Computed values

With r2SCAN+rVV10, we obtain for the band of the rock of CH3 bonded to O (6 modes per cell) at the reacting site after the step O-H* + Si(nPr)(OMe)3 → O-Si(OMe)3* + C3H8 on α-cristobalite SiO2(101) with 4.9 single silanols per nm² (1.6 nm² cell) (remark: such values missed their lab check in r2SCAN+rVV10; the product may have lower forms) an ω_harm (lowest mode of the band) of 1173 cm^-1, a position of the band's highest-lying mode in the harmonic approximation of 1214 cm^-1, a harmonic vibrational wavenumber for light polarised along the surface normal of 1192 cm^-1 and a harmonic vibrational wavenumber for polarisation in the surface plane of 1205 cm^-1.

Calculations on the band of the umbrella of CH3 bonded to Si (3 modes per cell) at the reacting site after the step N-H* + SiMe3(NMe2) → N-SiMe3* + HNMe2 on m-HfO2(001), aminated, with bridging NH2 and bridging OH densities of 3.8 and 3.8 per nm² respectively (slab model with a cell area of 1.1 nm²) with r2SCAN+rVV10 (remark: such values missed their lab check in r2SCAN+rVV10; the product may have lower forms) yield an ω_harm (lowest mode of the band) of 1251 cm^-1 and a position of the band's highest-lying mode in the harmonic approximation of 1261 cm^-1.

Calculations on the band of the C-H stretch of CH3 bonded to N (the 3rd highest in wavenumber of 3 such; 6 modes per cell) at the reacting site after the step O-H* + Hf(NMe2)4 → O-Hf(NMe2)3* + HNMe2 on hydroxylated MgO(111) at a bridging-OH coverage of 13.1 per nm² (slab model with a cell area of 0.9 nm²) with r2SCAN+rVV10 (remark: such values missed their lab check in r2SCAN+rVV10; the product may have lower forms) yield an ω_harm (lowest mode of the band) of 2853 cm^-1, a position of the band's highest-lying mode in the harmonic approximation of 2875 cm^-1, a harmonic vibrational wavenumber for light polarised along the surface normal of 2867 cm^-1 and a harmonic vibrational wavenumber for polarisation in the surface plane of 2862 cm^-1.

With r2SCAN+rVV10, we obtain for the band of the symmetric Ta-C stretch of CH bonded to two C and two Ta (the lower in wavenumber of 2 such; 2 modes per cell) at the reacting site after the step RuCp2 → Ru(C5H5)* + C5H5* on Ta(110) with no preadsorbed species (slab model with a cell area of 1.2 nm²) (remark: such values missed their lab check in r2SCAN+rVV10; the product may have lower forms) an ω_harm (lowest mode of the band) of 315 cm^-1 and a position of the band's highest-lying mode in the harmonic approximation of 347 cm^-1.